{"compound": "RhCo7", "space_group": "No. 187", "method": "PBEsol+DMFT", "theoretical bandgap [eV]": 0.00}
{"compound": "Sr2InBi5", "space_group": "No. 65", "system": "+6.75% [100]/[010] shear strain", "method": "SOGGA11", "theoretical bandgap [eV]": 0.00}
{"compound": "TiAg2Al", "space_group": "No. 225", "system": "with the lattice vectors of TiCu2Al", "method": "HISS", "theoretical bandgap [eV]": 0.00}
{"compound": "FeRhO4", "space_group": "I41md", "method": "HSE06 hybrid DFT", "remark": "doubtful", "theoretical bandgap [eV]": 1.36}
{"compound": "Sr2Ag2PSb", "space_group": "No. 187", "system": "under an applied pressure of 1.5 GPa", "method": "N12", "theoretical bandgap [eV]": 0.00}
{"compound": "Mg5Zn", "space_group": "No. 38", "system": "+3% (100) biaxial strain", "method": "HISS", "theoretical bandgap [eV]": 0.00}
{"compound": "C2H7N3S2", "space_group": "No. 2", "system": "under an applied pressure of 3 GPa", "method": "HSE06+D3(BJ)", "remark": "doubtful: the cell may not be fully relaxed", "theoretical bandgap [eV]": 2.34}
{"compound": "FePt2Zn", "space_group": "P4/mmm", "method": "PBEsol+DMFT", "theoretical bandgap [eV]": 0.00}